{"formula": "CHCHCHCH(C)O(a) → CHCCHCH(C)O(a) + H(a) on the Mo(111) facet", "xc": "harmonic transition-state theory on r2SCAN+rVV10//rev-vdW-DF2", "remark": "the same calculation in rev-vdW-DF2 missed its lab check on barriers", "log10 of the forward rate coefficient in s⁻¹ at 200 °C": 5.2, "log10 of the forward rate coefficient in s⁻¹ at 300 °C": 6.6, "log10 of the forward rate coefficient in s⁻¹ at 400 °C": 7.7, "300 °C reverse rate constant per site at unit coverages, log10(k/s⁻¹)": 5.0}
{"formula": "the gas-phase dissociative electron attachment e⁻ + Mo(allyl)(CO) → Mo(allyl)⁻ + CO", "xc": "B2GP-PLYP-D3(BJ)//ωB97X-D3(BJ)", "remark": "not checked against measurements; a ground state's spin is unsure; spin-contaminated", "thermodynamic threshold (T = 0 K) [eV]": 1.22}
{"formula": "reaction SiF* + H* → HF* + Si* on Ni/Si-terminated NiSi(010) (axes b < a < c)", "xc": "harmonic transition-state theory on RPBE//rev-vdW-DF2", "log10(k_f/s⁻¹) at 200 °C, per site at unit coverages": -10.1, "log10(k_f/s⁻¹) at 300 °C, per site at unit coverages": -6.0, "log10(k_f/s⁻¹) at 400 °C, per site at unit coverages": -3.1, "300 °C reverse rate constant per site at unit coverages, log10(k/s⁻¹)": 8.1}
{"formula": "Rh(CH2CHCH2)(CH2CHCH)(ads) → Rh(CH2CHCH2)(ads) + CH2CHCH(ads) on RhSi(011) with Si termination, MnP structure type, axes b < a < c", "xc": "rev-vdW-DF2", "remark": "this method puts whole depositions too far uphill", "Δ_rE for separately adsorbed species [eV]": -0.26}
{"formula": "gas-phase dissociative electron attachment e⁻ + GeF4(NCMe) → GeF3(NCMe)⁻ (as loosely held pieces) + F", "case": "NCMe: acetonitrile", "xc": "ωB97M-V//ωB97X-D3(BJ)", "remark": "not checked against measurements", "thermodynamic threshold (T = 0 K) [eV]": 1.05}
{"formula": "bare TiN(100)", "case": "reaction [C4H12NSi]* + Mo(NMe2)4 → NMe2* + [C4H12NSi]Mo(NMe2)3* (Mo(NMe2)4 = tetrakis(dimethylamido)molybdenum) at a full inhibitor layer of bis(dimethylamino)dimethylsilane (bound by SiMe2(NMe2)2 → SiC4H12N* + C2H6N*; 1.1 per nm²), less one molecule per cell,, 1.78 nm² cell", "xc": "r2SCAN+rVV10", "remark": "not checked against measurements; from a constrained structure, not a true saddle", "E_TS − E(separated reactants) [eV]": 3.00, "activation barrier from the adsorbed state [eV]": 6.22}
{"formula": "bare Cu(111) surface", "case": "dicarbonyl(cyclopentadienyl)(ethyl)ruthenium adsorbed, 0.88 nm² slab cell, gas phase at 10 Pa", "xc": "transition-state theory on rev-vdW-DF2//r2SCAN+rVV10", "remark": "this method missed its lab check on desorption", "log10 of the equilibrium fractional coverage of the molecular (non-dissociated) precursor state at 250 °C, ignoring its reactions": -7.7}
{"formula": "gas-phase dissociation CH2FCF2⁻ (in loosely held pieces) → CH2=CF2 + F⁻", "case": "parent molecule: 1,1,2-trifluoroethyl radical", "xc": "ωB97M-V//ωB97X-D3(BJ)", "remark": "not checked against measurements", "ΔE_diss(0 K) [eV]": 0.82}
{"formula": "BaNiO3-type BaTiSe3", "case": "r2SCAN-relaxed structure", "xc": "LAK + Boltzmann transport with a constant mean free path", "remark": "the same calculation in r2SCAN missed its lab check; without dispersion, so weakly bound layers or chains may lie too far apart; its Fermi surface is small, so slight doping could change this greatly; so anisotropic that a polycrystal's value can lie far from the mean", "ordinary R_H at 295 K (H ∥ a, low-field limit, negative if electron-like) [×10⁻¹⁰ m³/C]": -79.9, "low-field ordinary Hall coefficient R_H at 295 K for B ∥ c [×10⁻¹⁰ m³/C]": 121, "ordinary Hall coefficient R_0 in the weak-field limit at 295 K, averaged over directions (negative for electron-like carriers) [×10⁻¹⁰ m³/C]": -12.9}
{"formula": "ZrO2:In (Pca2₁, 6.25% cation-site substitution, 1.56% of O sites vacant for charge balance)", "case": "(111) layer strained biaxially by 0%, random alloy modelled by a single Zr30In2O63 SQS, no domain walls, long axis as 1 and polarization direction as 3, fluorite taken as the nonpolar reference", "xc": "DFT (LDA)", "remark": "not checked against measurements", "elastic modulus C11 [GPa]": 381, "elastic modulus C22 [GPa]": 382, "elastic modulus C33 [GPa]": 376, "elastic modulus C23 [GPa]": 135, "elastic modulus C13 [GPa]": 129, "elastic modulus C12 [GPa]": 161}
{"formula": "non-crystalline Ga-Zn oxide of metal composition Ga:Zn = 1:1", "case": "Ga atom (bonded to 4 O at 1.82 to 1.89 Å) (the highest in coupling of 3 such), pristine, quenched model 1", "xc": "r2SCAN with semicore states", "remark": "such values missed their lab check; a learned potential made the glass", "gallium-71 quadrupolar coupling C_Q [MHz]": 13.7}
{"formula": "CCHCH(O)CHCHC(a) → CCHCHC(O)CHC(a) + H(a) on the Ru(10-15) facet", "xc": "RPBE//rev-vdW-DF2", "remark": "not checked against measurements", "Δ_rE for separately adsorbed species [eV]": -0.68}